First-principles data

Within r2SCAN+rVV10, an M-phase (P21/c) Hf0.5Zr0.5O2 (-111) film with 5 layers of metal ions and vacuum on both sides (Hf and Zr in alternate planes, with 3 NH3 taken up on each face per 44 Å² cell) (remark: not checked against measurements; sensitive to the arrangement of H) is found to have a mean bond length of oxygen with 4 cation neighbours on the face of lower vacuum level E_vac of 2.18 Å, a Bader charge averaged over O sites bound to 4 cations on the face of lower vacuum level of -1.35 e, an average bond length of 1-fold cation-coordinated OH at the termination with the lower vacuum level of 2.13 Å and a ⟨q_Bader⟩ for OH coordinated by 1 cation on the lower-E_vac surface of -0.72 e.

An O atom (bonded to 2 In and 2 Zn; 2.74 Å from the defect) at an O vacancy (charge +2; the missing O was bonded to 2 In and 2 Zn; nearest metals Zn at 2.3 Å, In at 2.4 Å, Zn at 2.5 Å, In at 2.6 Å and Zn at 3.0 Å) in amorphous mixed oxide of indium, gallium and zinc in the atomic proportions 5:1:6 was studied in r²SCAN (remark: such values missed their lab check; a learned potential made the glass; the sign means little, as η is near 1), where its ¹⁷O quadrupole coupling C_Q (eQV_zz/h) equals 1.90 MHz and its EFG asymmetry parameter η equals 0.96.

gaseous MoBr(CO)4⁻ (singlet, anion of: bromotetracarbonylmolybdenum) was studied in ωB97X-D3(BJ), where its largest ∠C–Mo–C equals 173 degrees.

the gas-phase reaction V(OMe)4 + NH3 → V(NH2)(OMe)3 + MeOH was studied in PBE0-D3(BJ), where its transition-state imaginary wavenumber (magnitude) equals 1027 1/cm, its transition-state N-H bond length (bond being broken) equals 1.289 Å, its transition-state V-O bond length (bond being broken) equals 2.105 Å, its TS O-H bond distance (bond being made) equals 1.183 Å and its TS V-N bond distance (bond being made) equals 2.061 Å.

HF adsorbed on fluorinated hexagonal La2O3(0001), with 15.0 F per nm² (coverage 0.83 per nm², intact) was studied in r2SCAN+rVV10 (remark: one of several forms of this termination; the surface is metastable, as it has a lower form), where its shortest F-La bond length between adsorbate and surface equals 2.60 Å, its shortest hydrogen-to-acceptor distance, F-H···F, with the H from the adsorbate equals 1.46 Å and its largest Δd(F-H) on adsorption equals 0.050 Å.

Within PBEsol + Boltzmann transport with electron-phonon scattering, B33 TiNi in #63 (axes a < c < b) (remark: the same calculation in r2SCAN missed its lab check) is found to have a phonon-limited electrical resistivity along a at 295 K of 28.3 μΩ cm, a ρph along the b axis at 295 K of 36.9 μΩ cm, a c-axis phonon-limited resistivity at 295 K of 33.9 μΩ cm, an electron-phonon resistivity ρe-ph at 295 K (inverse of the orientationally averaged conductivity) of 32.7 μΩ cm and a carrier mean free path of the electrons at 295 K, as the ρλ product over the electron-phonon resistivity of 6.23 nm.

Within transition-state theory on optB88-vdW//r2SCAN+rVV10, the reaction O-H* + Ru(EtCp)2 → O-Ru(EtCp)* + EtCpH (Ru(EtCp)2 = bis(ethylcyclopentadienyl)ruthenium) at a full inhibitor layer of (3-aminopropyl)triethoxysilane (bound by APTES + H* → SiC7H18NO2* + C2H6O; 1.4 per nm²) on amorphous SiO2 with 4.1 OH per nm² (1.45 nm² cell, gas at 10 Pa) (remark: not checked against measurements; an unconfirmed saddle; one patch of a glass that a learned potential made; the separated products may be too high; the slab has a lower form; with estimated vibrations) is found to have a base-10 logarithm of the per-site net rate in s⁻¹ at 150 °C, assuming no competing reactions of -21.3, a base-10 logarithm of the per-site net rate in s⁻¹ at 250 °C, assuming no competing reactions of -17.9 and a base-10 logarithm of the per-site net rate in s⁻¹ at 350 °C, assuming no competing reactions of -15.5.

Within transition-state theory on r2SCAN+rVV10, a single Si atom adsorbed on Ag(111) (remark: this method missed its lab check on barriers; the prefactor is assumed, and may be tenfold off) is found to have a Γex per path for adatom exchange with a surface atom at 25 °C of 83 s⁻¹, a Γex per path for adatom exchange with a surface atom at 100 °C of 11000 s⁻¹, a Γex per path for adatom exchange with a surface atom at 250 °C of 3.1e+06 s⁻¹ and a Γex per path for adatom exchange with a surface atom at 400 °C of 6.9e+07 s⁻¹.